Calculated properties

| formula | case | functional | remark | metastable (-2/-3) thermodynamic transition level above the valence band edge [eV] |
|---|---|---|---|---|
| m-HfO2 | W_Hf | PBE0 | some electrons of W_Hf(-3) may be the host's own | 5.68 |